Calculated properties

We ran rev-vdW-DF2 on r2SCAN+rVV10 geometries on one B atom on free-standing monolayer h-BN with a four-atom hole (one B and its three neighbours) (at the transition state for passing through) (remark: bonds of the sheet break open; changing places with one of the sheet's atoms may be far easier) and found that its net magnetic moment is 1 μB.

We ran HSE06 on an O vacancy with added 2 H near the interface of SiO2 on Si0.75Ge0.25(001) strained to Si (at a depth of 0.3 Å in the Si₀.₇₅Ge₀.₂₅ from interface 1) (remark: one site in one model) and found that its total spin moment in charge state +2 is 0.00 μB.